Calculated properties

LAK ΔSCF on r²SCAN geometries gives an In atom (neighbours O at 2.07, 2.10, 2.15, 2.21 and 2.21 Å; nearest metal Zn at 3.04 Å) in amorphous In-Ga-Zn-O (In:Ga:Zn = 1:1:4) (pristine, quenched model 2) (remark: not checked against measurements; a learned potential made the glass) a core-level In 3d binding-energy shift (relative to its element's mean in the defect-free film) of 0.10 eV.
r²SCAN ΔSCF predicts that an In atom (neighbours O at 2.07, 2.11, 2.12 and 2.13 Å; H at 1.89 Å; nearest metal In at 3.25 Å; 1.89 Å from the defect) at an O vacancy holding one H (charge +1; as H on metal; the missing O was bonded to 3 In and 1 Zn; nearest metals In at 2.1 Å, In at 2.3 Å, Zn at 2.4 Å, In at 2.7 Å and Zn at 3.1 Å) in amorphous In-Ga-Zn-O (In:Ga:Zn = 4:2:3) (remark: not checked against measurements; a learned potential made the glass; without the cell's charged background, about 0.2 eV higher per unit of positive charge) has a core-level In 3d binding-energy shift (relative to its element's mean in the defect-free film) of -0.08 eV.
HSE06 ΔSCF on r²SCAN geometries gives an In atom (with a share of the trapped electrons; neighbours O at 2.12, 2.15, 2.26 and 2.29 Å; nearest metal Zn at 2.99 Å; 2.86 Å from the defect) at interstitial H (charge -1; as a hydroxyl; nearest metals Zn at 2.6 Å, Zn at 2.7 Å, In at 2.7 Å, In at 2.9 Å and Zn at 3.4 Å) in amorphous InGaZnO4 (remark: not checked against measurements; a learned potential made the glass; it may ionize in a larger cell; metals trap two of the electrons, and in HSE06 such forms are almost never as stable as charge +1; without the cell's charged background, about 0.2 eV higher per unit of positive charge) a core-level In 3d binding-energy shift (relative to its element's mean in the defect-free film) of -0.89 eV.
PBEsol ΔSCF on HSE06 geometries gives an In atom (bonded to 5 O at 2.08 to 2.18 Å; 2.6 Å from the defect's centre; 4.5 Å into the amorphous InGaZnO4 from the interface) at an O vacancy (charge 0; 5.2 Å into the amorphous InGaZnO4 from the interface) in a stack of all-amorphous HfO2-on-InGaZnO4 stack (remark: atoms' shifts narrowly missed their lab check; one small model of the interface) a core-level In 3d binding-energy shift (relative to the mean line inside the amorphous InGaZnO4 without the defect) of 0.05 eV, an initial-state part of the In 3d shift (relative to the mean line inside the amorphous InGaZnO4 without the defect) of 0.12 eV and a final-state (screening) part of the In 3d shift (relative to the mean line inside the amorphous InGaZnO4 without the defect) of -0.07 eV.